Ni3Pd3Sn2 (Pmm2); r2SCAN; electronic density of states near the Fermi level (within about 0.2 eV): 0.521 states/eV per atom
B2 InPd; PBE; bulk modulus B: 112 GPa
MnNiSnV (F-43m), at 16 GPa; PBE; magnetization M: 0.44 Bohr magnetons per atom
BiCu4In (R3m), on the lattice of Au4InBi; PBEsol; average nearest-neighbor distance ⟨d_NN⟩: 2.914 Å; avg. 1NN shell distance (Cu site): 2.980 Å
ThCr2Si2-type As2BaRu2; PBEsol; electronic density of states near the Fermi level (within about 0.2 eV): 0.361 states/eV per atom
Ca4Cr6MoO16 (Fmm2); PBE+U; theoretical k-mesh bandgap (can be wider than the actual bandgap, values under 0.1 eV given as 0): 1.41 eV
La3Au (P63/mmc); PET-OMat-S (machine-learned potential) (remark: without LO-TO splitting); maximum zone-center phonon frequency (no LO-TO splitting): 106 cm-1
La2MgO4 (I4/mmm); PBEsol; harmonic average of the effective mass of holes over crystal directions: 1.739 m_0
CaCu2Se4Sr (P4/mmm); PBE; electronic density of states near the Fermi level (within about 0.2 eV): 0.314 states/eV per atom
AlN3ScY (P3m1); PBEsol (remark: doubtful: the gap is so narrow that the bands may be inverted); CBM effective mass: 0.27 m_0
AsGa2N (R3m); PET-OMat-S (machine-learned potential); atomic volume: 17.3 Å^3/atom
AuHO (Aem2); PBE+D3(BJ); unit-cell edge length b: 6.513 Å; c-axis lattice parameter: 5.690 Å; density ρ: 9.363 g/cm3; average nearest-neighbor distance ⟨d_NN⟩: 1.360 Å; shortest bond length from H to its first coordination sphere: 0.987 Å; longest H bond length in the first coordination shell: 0.987 Å
HfRu2NiSi4 (Pm), +1% uniaxial strain along [001]; PBEsol; atomic volume: 14.1 Å^3/atom
AsCaNbO6 (P312), on the lattice of PbNbAsO6; PBE (remark: without LO-TO splitting); maximum zone-center phonon frequency (no LO-TO splitting): 682 cm-1
zinc blende GeSn; PBEsol; VRH shear modulus G: 30.92 GPa; polycrystalline Young's modulus (Hill): 77.52 GPa; single-crystal elastic constant C11: 81.83 GPa; single-crystal elastic constant C12: 37.64 GPa; single-crystal elastic constant C44: 38.74 GPa
MoS3Se3W2 (Cm); optB88-vdW; theoretical E_g: 0.95 eV
CNb2O2, nanosheet, +2% biaxial strain in its plane; PBEsol; average nearest-neighbor distance ⟨d_NN⟩: 2.119 Å; distance between the outermost atomic planes: 4.530 Å; shortest bond length from Nb to its first coordination sphere: 2.097 Å; longest Nb bond length in the first coordination shell: 2.207 Å
SnSi5C6 (P3m1), -2.4% biaxial strain in the (0001) plane; PBE; length of lattice vector a: 3.100 Å; c-axis lattice parameter: 15.77 Å; density ρ: 4.192 g/cm3; average nearest-neighbor distance ⟨d_NN⟩: 1.897 Å; shortest bond length from Si to its first coordination sphere: 1.847 Å; longest Si bond length in the first coordination shell: 1.901 Å
As2Cl2PtTa (Pm); PBE+D3(BJ); theoretical E_g: 0.00 eV
GaIn5Se4Te2 (P3m1), +1.5% uniaxial strain along [11-20]; PBE+D3(BJ); strain energy: 1.025 meV per atom; uniaxial stress (tension positive): 0.729 GPa
Cr2MoN4W (P3m1), -3.6% biaxial strain in the (0001) plane; r2SCAN (remark: doubtful); electronic density of states near the Fermi level (within about 0.4 eV): 0.514 states/eV per atom
AuGa2Zn2 (Ccc2), -1.5% biaxial strain in the (010) plane, other dimensions held; MACE-MPA-0 (machine-learned potential) (remark: doubtful: it relaxed to a cell whose proportions differ from the given one's by over 8%); strain energy: 3.236 meV per atom; mean biaxial stress (tension positive): -1.974 GPa
Bi2GeS2Te2 (R3m), at 0.5 GPa; LDA; atomic volume: 26.0 Å^3/atom
F4MgZn (Cmmm), -1.5% biaxial strain in the (001) plane; HSE06@PBE; theoretical E_g (direct): 7.856 eV